Computed values

* CaMgAg4 (F-43m), Cd substituting for Mg, 1 in 4: HSE06 density of states within about 0.4 eV of the Fermi energy 0.376 states/eV per atom
* rhombohedral MgPb3S4 (magnesium lead sulfide) (R-3m, rhombohedral), neutral Pb monovacancy (site 1 of 2), 32 atoms per supercell: r2SCAN average outward movement of the atoms coordinating the defect site 0.089 angstrom, maximum atomic displacement in the host lattice 0.104 angstrom